Simulation summary

With r2SCAN+rVV10, we obtain for the (10-13) face of BiHfRh [No. 186] (remark: perhaps lowered by a distortion) an E_surf of 0.9 J/m^2.

With r2SCAN, we obtain for the (1-10) face of Ag2Cd3HgO24Sr4V6 [No. 1] (remark: perhaps lowered by a distortion) an E_surf of 0.6 J/m^2.

Calculations on the (20-21) face of indium monotelluride [No. 194] with r2SCAN+rVV10 yield an E_surf of 0.4 J/m^2.

Calculations on the (10-2) surface of Sn4Si2TeSe2S5 [P1] with r2SCAN+rVV10 yield an E_surf of 0.3 J/m^2.